Calculated properties

We ran HSEsol on Mg6Se5Te (R3) and found that its theoretical band gap Eg is 3.35 eV.

When ordered Hf0.5Zr0.25Ti0.25O2 (Pmm2) (under 4.5 GPa pressure) is calculated with PBEsol, the theoretical band gap Eg is 2.71 eV.